Computed values

PBEsol gives Ga4Al2As5N (space group Pm, No. 6) an alloy formation enthalpy from the Pm parent compounds Ga2AlN3 and Ga2AlAs3 of 108.0 meV per atom.
PBEsol predicts that Ga2AlAsN2 (space group Pm, No. 6) has an alloy formation enthalpy from the Pm parent compounds Ga2AlN3 and Ga2AlAs3 of 313.9 meV per atom.